Q: What does SevenNet-l3i5+D3(BJ) (machine-learned potential) give for a neutral vacant indium site (next to 1 In, 2 S and 1 Se) in GaIn₃Se₂S₂ in No. 8 (24-site supercell, all Δμ = 0 relative to the elemental phases)?
A: The formation energy is 2.39 eV.

Q: What does PET-OMat-S (machine-learned potential) give for a neutral vacant hafnium site (12-fold site) in Ni₄Hf₃Si₄ in No. 71 (33-site supercell, all Δμ = 0 relative to the elemental phases)?
A: The formation energy is 3.68 eV.

Q: What does vdW-DF-cx give for a neutral Ir vacancy in WMoRu4Ir2 in Amm2 (32-atom cell, from the pure elements) (remark: doubtful: it includes the strain energy of another functional's geometry)?
A: The formation energy is 3.96 eV.

Task: estimate the rev-vdW-DF2 result for a neutral sulfur-on-selenium antisite defect (site 1 of 3) in PtSSe in No. 156 (36-site supercell, all Δμ = 0 relative to the elemental phases).
Answer: formation energy -0.21 eV

Q: What does r2SCAN give for the neutral strontium self-interstitial in Mn₂SrBaO₅ in No. 123 (36-site supercell, all Δμ = 0 relative to the elemental phases) (remark: not the ground state)?
A: The formation energy is 3.28 eV.

Task: estimate the WC result for a neutral zinc-on-yttrium antisite defect in Zn₂AgY₃Mg₃ in No. 157 (27-site supercell, all Δμ = 0 relative to the elemental phases) (remark: doubtful: it includes the strain energy of another functional's geometry).
Answer: formation energy 1.56 eV

Task: estimate the HSE06 result for a neutral vacant tin site (13-fold site) in Sn₂Au₃Ca₂ in No. 12 (42-site supercell, all Δμ = 0 relative to the elemental phases) (remark: doubtful: it includes the strain energy of another functional's geometry).
Answer: formation energy 1.37 eV

Task: estimate the N12 result for a neutral H interstitial in Y2Pt4Ge3Si in P-4m2 (30-atom cell, from the pure elements) (remark: doubtful: it includes the strain energy of another functional's geometry).
Answer: formation energy 0.40 eV

Q: What does PBEsol give for a neutral Zn vacancy (next to 3 S and 1 Se) in Cd2Zn3S2Se3 in Cm (30-atom cell, from the pure elements)?
A: The formation energy is 3.58 eV.

Task: estimate the OFR2 result for a neutral Zr interstitial in Zr2Mo2C3 in R3m (28-atom cell, from the pure elements) (remark: doubtful: it includes the strain energy of another functional's geometry).
Answer: formation energy 3.72 eV

Task: estimate the PBEsol result for the neutral hydrogen interstitial in Be₄NaAs₃ in No. 123 (64-site supercell, all Δμ = 0 relative to the elemental phases).
Answer: formation energy 2.05 eV

Task: estimate the LDA result for a neutral Rb interstitial in Rb2PdAgF6 in I4/mmm (30-atom cell, from the pure elements) (remark: doubtful: it includes the strain energy of another functional's geometry).
Answer: formation energy -0.59 eV